First-principles data

Calculations on Cu2Se3Si (space group Cc, no. 9) (temperature: 300, mass of: Se, mass: 127.6) with Boltzmann equation in r²SCAN, with Se's mass set to 127.6 yield an orientation-averaged phonon thermal conductivity at 300 K from the Boltzmann transport equation using r²SCAN and a modified mass for one element of 3.61 W m⁻¹ K⁻¹, a phonon thermal conductivity κ_ph in the highest-κ direction at 300 K, from the Boltzmann equation with r2SCAN and a modified mass for one element of 3.89 W m⁻¹ K⁻¹, a lattice thermal conductivity along the least conductive direction at 300 K (BTE, r2SCAN, one element's atomic mass modified) of 3.36 W m⁻¹ K⁻¹, a ratio of κ_ph along the most conductive direction to that along the least conductive at 300 K with one element assigned a different mass (Boltzmann transport, r²SCAN meta-GGA) of 1.16, a direction-averaged κ_L at 300 K without isotope scattering (r2SCAN phonon BTE, modified atomic mass for one element) of 3.65 W m⁻¹ K⁻¹ and a mean phonon Γ/ω at 300 K (r2SCAN BTE, atomic mass of one species altered) of 2.63 %.
Calculations on NaSmMo2O8 (space group I-4) (temperature: 300, mass of: Na, mass: 6.9) with Boltzmann equation in r²SCAN, with Na's mass set to 6.9 yield an orientation-averaged phonon thermal conductivity at 300 K from the Boltzmann transport equation using r²SCAN and a modified mass for one element of 2.98 W m⁻¹ K⁻¹, a phonon thermal conductivity κ_ph in the highest-κ direction at 300 K, from the Boltzmann equation with r2SCAN and a modified mass for one element of 3.17 W m⁻¹ K⁻¹, a lattice thermal conductivity along the least conductive direction at 300 K (BTE, r2SCAN, one element's atomic mass modified) of 2.59 W m⁻¹ K⁻¹, a ratio of κ_ph along the most conductive direction to that along the least conductive at 300 K with one element assigned a different mass (Boltzmann transport, r²SCAN meta-GGA) of 1.22, a direction-averaged κ_L at 300 K without isotope scattering (r2SCAN phonon BTE, modified atomic mass for one element) of 3.00 W m⁻¹ K⁻¹ and a mean phonon Γ/ω at 300 K (r2SCAN BTE, atomic mass of one species altered) of 2.59 %.